First-principles data

- Sr₂Ca₂Sb₂O (I4/mmm, no. 139): HSE06 hybrid DFT calculated direct gap Eg^dir 1.56 eV, mass per unit volume 4.40 g/cc, energy above the convex hull of competing phases -59 meV per atom
- rhombohedral CuFeO₂: Meep, on r2SCAN+U with the gap of HSE06 polarization extinction ratio (PER) of the wire grid at 193 nm 20.7 dB, transmission of the wire grid at 193 nm 27 %
- SrLa₂Ga₆ (P6/mmm, no. 191): r2SCAN meta-GGA minimum over directions of the r2SCAN phonon-limited resistivity ρ at 300 K 79.47 μΩ cm, r2SCAN electrical resistivity anisotropy ratio (max/min) 1.34, electrical resistivity due to phonon scattering at 77 K, calculated with Ziman's formula and the r2SCAN functional 18.37 μΩ cm, r2SCAN relative temperature coefficient of the electron-phonon resistivity, d(ln ρ)/dT, at 300 K 0.344 % per K, τ_Drude (300 K, r2SCAN) 5.8 fs, plasma energy ħω_p (r2SCAN) 3.11 eV
- Cd5Ga2Se8 (I-4m2): HSE06 hybrid DFT calculated bandgap 1.78 eV
- Ba₃CrO₅ (I4/mcm, no. 140): r2SCAN+U bulk modulus B0 78 GPa
- Rb₂Ag₂SnTe₄ (Fmm2, no. 42): PBEsol, with HSE06's band energies ambipolar mobility μa 68.8 cm²/(V s)
- ZnBeTe₂ (I4̄2d, no. 122): r2SCAN meta-GGA mass per unit volume 5.38 g/cc, energy above the convex hull of competing phases 7 meV per atom, energy of cohesion 2.96 eV per atom
- ScPtZn(010) (Cmcm, no. 63): r2SCAN meta-GGA surface energy 1.44 J/m²
- Ti4GeSi3 (P21/m): r2SCAN, at 300 K with vibrations phonon-corrected volume V at 300 K from the r2SCAN meta-GGA 15.19 Å3/atom
- HgAl2Te4 (I-4): Boltzmann equation in r2SCAN wave-like tunneling fraction of the lattice thermal conductivity at 300 K from the Boltzmann transport equation with r2SCAN 2.00 %, highest-to-lowest directional ratio of lattice thermal conductivity κl at 300 K obtained by solving the BTE with r2SCAN force constants 1.03, 300 K lattice thermal conductivity (LTC) in the lowest-κ direction from r2SCAN Boltzmann transport calculations 1.82 W/m-K, average phonon broadening relative to mode frequency at 300 K from the BTE with the r2SCAN functional 1.40 %, orientation-averaged phonon thermal conductivity at 300 K from r²SCAN Boltzmann transport calculations 1.86 W/m-K, r2SCAN orientationally averaged lattice thermal conductivity κ_lat for 20 nm grains at 300 K 0.58 W/m-K
- NdSb₃Te₆(0001) (R3̄m, no. 166): r2SCAN+rVV10 surface energy 0.15 J/m²
- ScHfTi₂Sb₂ (I4mm, no. 107): DFT (PBEsol) bulk modulus B0 115 GPa
- Fe₅Al₄Si (C2/m, no. 12), wavelength: 633, thickness: 10: r2SCAN meta-GGA CIE 1976 colour parameter b* 7, CIE 1976 a,b chroma 7, fraction of incident solar radiation absorbed by a flat surface 47 %, luminous transmittance in daylight (10 nm film) 32 %, hyperbolic bandwidth 0.00 eV, reflectance difference between polarizations at 633 nm 1 points
- Ru₃Os (P6₃/mmc, no. 194): DFT (PBEsol) G-modulus 234 GPa, tensile modulus 580 GPa
- ZnSnBi₂(100) (I4̄2d, no. 122): r2SCAN+rVV10 surface energy 0.61 J/m²
- Zr₂Si (I4/mcm, no. 140): DFT (PBEsol) net magnetic moment μ 0.00 μB/atom
- La₃ScO₆ (R3̄, no. 148): HSE06 hybrid DFT calculated direct gap Eg^dir 5.64 eV, calculated band gap in the presence of spin-orbit coupling 5.62 eV
- ThSc₂Mg (P4/mmm, no. 123): r2SCAN, with independent particles thin-film extinction coefficient (k) at λ = 365 nm 2.78, n_film(365 nm) 1.38
- WMo2MnB4 (Amm2): DFT (PBEsol) mean current spin polarization ⟨P⟩ (e-ph scattering only) -14 %, largest phonon-limited transport spin polarisation along any direction 23 %, abs(mean current spin polarization), e–ph scattering only 14 %, intrinsic (phonon-limited) resistivity along the easy transport direction at 300 K 23.07 μΩ cm
- calcium-ferrite-type CaGa₂O₄: r2SCAN meta-GGA lattice thermal conductivity along the a axis at 600 K from the Boltzmann transport equation with r2SCAN 3.49 W/m-K, r2SCAN lattice thermal conductivity κL in the b direction at 600 K from the phonon Boltzmann equation 5.31 W/m-K, lattice thermal conductivity along [001] at 600 K obtained by solving the BTE with r2SCAN force constants 3.43 W/m-K, thermal-conductivity-weighted median phonon mean free path at 600 K from r2SCAN BTE calculations 9.5 nm, isotopically pure average lattice thermal conductivity at 600 K (r2SCAN, BTE) 4.09 W/m-K, four-phonon scattering fraction for heat-carrying modes at 600 K from the Boltzmann transport equation with r2SCAN 7.3 %
- Sc₃Mg₁₃ (Amm2, no. 38): r2SCAN meta-GGA r2SCAN square-wire resistivity ρ (w = 8 nm, T = 300 K, any SOC correction included) 47.4 μΩ cm, Drude momentum relaxation time of electrons at 300 K in r2SCAN, with any spin-orbit coupling correction included 15.4 fs, phonon contribution to the resistivity at 77 K from Ziman's formula with the r2SCAN functional and any spin-orbit coupling (SOC) correction 4.55 μΩ cm, unscreened free-carrier plasma energy (r2SCAN meta-GGA, any SOC correction included) 3.12 eV, phonon-limited TCR at 300 K (r2SCAN, including any SOC correction) 0.372 % per K, electrical resistivity anisotropy ratio (max/min) 2.04
- Er₇FeI₁₂(112̄0) (R3̄, no. 148): r2SCAN meta-GGA surface energy 0.10 J/m²
- Ti₃ZnN (Cmcm, no. 63): r2SCAN meta-GGA electrical resistivity due to phonon scattering at 300 K in the direction of highest conductivity (r²SCAN plus any spin-orbit coupling correction) 23.83 μΩ cm
- PrPd2Sn4 (Cmcm): r2SCAN+rVV10 mean atomic volume 22.6 Å3/atom
- Hf₃SiO₈ (C2, no. 5): HSE06 hybrid DFT calculated direct gap Eg^dir 6.53 eV, mass per unit volume 9.06 g/cc, energy above the convex hull of competing phases 65 meV per atom
- AlSiP (R3m): HSE06 with spin-orbit coupling where it matters, at 300 K HSE06 density-of-states hole mass mdh 0.72 m_0
- TbScTe(111) (P4/nmm, no. 129): DFT (PBEsol) work function Φ 3.27 eV
- hcp Os: r2SCAN meta-GGA net magnetic moment μ 0.00 μB/atom
- NO3Br (P212121): HSE06+D3 calculated direct gap Eg^dir 3.97 eV, mass per unit volume 2.81 g/cc, energy above the convex hull of competing phases 41 meV per atom
- Tl3IrCl6 (P21/c): HSE06 hybrid DFT calculated bandgap 2.72 eV
- Ag₂HgSnTe₄ (I4̄2m, no. 121): Boltzmann equation in r2SCAN+rVV10 (remark: without scattering by electrons) highest-to-lowest directional ratio of lattice thermal conductivity κl at 300 K obtained by solving the BTE with r2SCAN force constants 1.03, 300 K lattice thermal conductivity (LTC) in the lowest-κ direction from r2SCAN Boltzmann transport calculations 0.70 W/m-K, average lattice thermal conductivity at 300 K (r2SCAN+rVV10) 0.713 W/m-K
- chalcopyrite-type CuPN₂: r2SCAN meta-GGA mean atomic volume 9.6 Å3/atom